Simulation summary

A C atom (in a molecule with no bond to the surface; bonded to 3 H and Hf) of intact adsorbed Hf(MeCp)2Me(OMe) on SiO2(101) (α-cristobalite, OSiMe3: 2.4 nm⁻², OH: 2.4 nm⁻²) (0.61 nm⁻² coverage) was studied in PBEsol ΔSCF on r2SCAN+rVV10 geometries (remark: its lab check passed, but had no case like this; one of several forms of this termination), where its C 1s core ionization energy (relative to the vacuum level of the surface with no adsorbate, calibrated using one experimental peak) equals 287.57 eV. Within HSE06 ΔSCF on r2SCAN+rVV10 geometries, a C atom (bonded to H, 2 C and Zr) of intact adsorbed ZrCp(NMe2)3 on bare (0001) β-Si3N4 (0.67 nm⁻² coverage) (remark: its lab check passed, but had no case like this; the surface is metastable, as it has a lower form; partly dissociated, with a bond stretched by over 18%) is found to have a C 1s core ionization energy (relative to the vacuum level of the surface with no adsorbate, calibrated using one experimental peak) of 289.23 eV. Within RPBE ΔSCF on r2SCAN+rVV10 geometries, a C atom (in C6H18N3Ti; bonded to 3 H and N; 2.9 Å above the adsorbate-free surface's top heavy atom) of reacted TiCp(NMe2)3 (split into C6H18N3Ti (on Si and Ti) and C5H5 (on Ti)) on clean C54-TiSi2(001) slab (0.64 nm⁻² coverage) (remark: its lab check passed, but had no case like this; the thin slab distorts; the surface is metastable, as it has a lower form; other products may be lower) is found to have a BE(C 1s) relative to the Fermi edge with single-line experimental calibration of 285.97 eV. A C atom (in C12H10Co2O6; bonded to C, O and Co, and to Al of the surface; one of 2 alike) of reacted dicobalt hexacarbonyl tert-butylacetylene (rearranged) on bare Al(111) (coverage 0.91 per nm²) was studied in RPBE ΔSCF on r2SCAN+rVV10 geometries (remark: its lab check passed, but had no case like this; other products may be lower), where its BE(C 1s) relative to the Fermi edge with single-line experimental calibration equals 284.93 eV. Within RPBE ΔSCF on r2SCAN+rVV10 geometries, a C atom (bonded to 3 H and In; one of 2 alike) of intact adsorbed (3-dimethylaminopropyl)dimethylindium on clean Cu(111) surface (1.14 nm⁻² coverage) (remark: its lab check passed, but had no case like this; partly dissociated, with a bond stretched by over 18%; at best metastable, as a reacted form is lower) is found to have a BE(C 1s) relative to the Fermi edge with single-line experimental calibration of 282.79 eV. A C atom (in C8H21N2Si; bonded to 2 H, N and C; C-N 1.46 Å, C-C 1.52 Å; one of 2 alike) of reacted SiH2(NEt2)2 (split into C8H21N2Si (on W) and H (on W)) on bare W(110) (coverage 0.67 per nm²) was studied in RPBE ΔSCF on r2SCAN+rVV10 geometries (remark: its lab check passed, but had no case like this; other products may be lower; the hole is probably overscreened in this small cell; a charge-transfer final state, so the main line may lie higher), where its BE(C 1s) relative to the Fermi edge with single-line experimental calibration equals 286.01 eV. A C atom (in C2H5Zn; bonded to 3 H and C) of the adsorbed product of the step ZnEt2 → ZnEt* + Et* on bare AlN(10-10) (coverage 1.08 per nm²) was studied in HSE06 ΔSCF on r2SCAN+rVV10 geometries (remark: its lab check passed, but had no case like this; the product may have lower forms), where its C 1s core ionization energy (relative to the vacuum level of the surface with no adsorbate, calibrated using one experimental peak) equals 290.10 eV. A C atom (bonded to 3 C, and to Rh of the surface) of intact adsorbed Ru(EtCp)2 on bare Rh(111) (coverage 1.01 per nm²) was studied in RPBE ΔSCF on r2SCAN+rVV10 geometries (remark: its lab check passed, but had no case like this; partly dissociated, with a bond stretched by over 18%), where its BE(C 1s) relative to the Fermi edge with single-line experimental calibration equals 284.35 eV.